Simulation summary

CuAu-ordered Ga2AsP in P-4m2
functional: GFN1-xTB (tight binding)
θD from elastic constants: 313.5 K

PbSi3C3Sn in No. 6
functional: PET-OMAD-S (machine-learned potential)
θD from elastic constants: 294.7 K

In2PSb in No. 8
functional: PET-MAD-S 1.6 (machine-learned potential)
θD from elastic constants: 232.3 K

Co2Ni2GeSi3 in Pm
functional: GFN1-xTB (tight binding)
θD from elastic constants: 417.5 K

CdHgZn2S4 in No. 156
functional: PBEsol
θD from elastic constants: 245.9 K

ScGaAlInO6 in No. 146
functional: LDA
θD from elastic constants: 629.0 K

In6As5P in Cm
functional: GFN1-xTB (tight binding)
θD from elastic constants: 173.9 K

BaSrHfTiO6 in No. 25
functional: PBEsol
θD from elastic constants: 509.0 K